Simulation summary

Within DFT (PBEsol), Zr2N2Te in P63/mmc is found to have an energy of formation of -1.6 eV per atom.

Within rev-vdW-DF2, VSn2Pt2S10 in P-3m1, #164 (same cell size and shape as VSn2Pt2Se10) is found to have a net moment of 0.1 μB per atom.

Nb6AgPd3 in Amm2, #38 was studied in DFT-LDA, where its calculated band gap equals 0.0 eV.

Within HSE06+D3(BJ), C6H4N2O4 in P21/c is found to have a calculated band gap of 3.3 eV.

Au7Si2 in P-3m1, #164 was studied in HSEsol, where its density of states within about 0.2 eV of the Fermi level equals 0.227 states/eV per atom.

Within SevenNet-l3i5 (machine-learned potential), Ge4SSeTe2 in P4/mmm, #123 is found to have a lowest optical phonon at the zone centre (negative if imaginary) of -144.5 cm⁻¹.

Within HSE06+D3, carbon dioxide-III is found to have a calculated band gap of 8.3 eV.

Within DFT (PBEsol), Co3Pt8 in C2/m, #12 (same cell size and shape as Co3Ni8) is found to have a calculated band gap of 0.0 eV.

Within HISS, MgHgSn2Sb4 in I-4 is found to have a calculated band gap of 0.5 eV.

Ni3Nb2S8 in P-3m1, #164 was studied in DFT-LDA (remark: not the ground state), where its net moment equals 0.0 μB per atom.

AgNi2AlTe4 in I-42m, #121 was studied in r²SCAN+rVV10, where its energy of formation equals -0.1 eV per atom.

Pd2PtAuZn in Cmcm was studied in DFT (PBEsol), where its elastic Debye temperature equals 261.4 K.

monosilane in I-43m, #217 ((111) biaxial strain, ε = -0.8%) was studied in HSE06+D3, where its calculated smallest direct gap equals 8.318 eV.

Cd7STe6 in R3m, #160 ((0001) biaxial strain, ε = +1%) was studied in PET-OMAD-S (machine-learned potential), where its energy relative to the unstrained cell equals 1.357 meV/atom and its mean in-plane stress, positive in tension equals 0.671 GPa.

CrPt6In in P4/mmm was studied in OFR2, where its density of states within about 0.2 eV of the Fermi level equals 1.042 states/eV per atom, its spin polarisation near the Fermi level equals 41.94 % and its largest spin moment on one atom equals 2.700 μB.

Within HSE06 hybrid DFT, Au2AlInS4 in P222_1, #17 (same cell size and shape as Au2ScInS4) is found to have a calculated smallest direct gap of 1.596 eV.